Simulation summary

Ga4NP2Sb (P-4m2)
functional: TM
calculated band gap: 0.00 eV

Hf3SnO8 (Immm)
functional: r²SCAN
calculated band gap: 3.41 eV

HfIn3N4 (Pm-3m), +1.6% biaxial strain in the (110) plane, other dimensions held
functional: HSE06
calculated band gap: 0.00 eV

RbClF (I4/mmm)
functional: r²SCAN
calculated band gap: 3.36 eV

MgRh5 (P-62m), on the lattice of MgCu5
functional: HSEsol
calculated band gap: 0.00 eV

BaSbBi (Cmmm), at 4.5 GPa
functional: r2SCAN+rVV10
calculated band gap: 0.00 eV

TaMnCoAl (F-43m), at 3 GPa
functional: r2SCAN0
calculated band gap: 2.44 eV

NaLiNb2O6 (R3)
functional: PBE0-1/3
calculated band gap: 7.15 eV

Cs2RbAsF6 (Fm-3m), -0.8% uniaxial strain along [110]
functional: DD-RSH-CAM
calculated band gap: 8.39 eV

Cu3Au-type Ni3Mn
functional: WC
calculated band gap: 0.00 eV
lab value: band gap 0 eV (ordered fcc, metallic, no gap)

InGa2AlAs4 (R3m), on the lattice of InGa2AlP4
functional: HISS
calculated band gap: 1.80 eV

Ga4AlBN6 (R3), +2% uniaxial strain along [0001], other dimensions held
functional: HSE06
calculated band gap: 3.83 eV